DFT results

According to HISS, a Ge dangling bond (backed by two Si and one Ge) with P in place of the Ge near the interface of SiO2 on relaxed Si0.5Ge0.5(001) (0.9 Å into the Si0.5Ge0.5 from interface 1) (remark: one site in one model; shallow levels aren't counted) has a stable charge across the gap of Si0.5Ge0.5 of 0.00 e.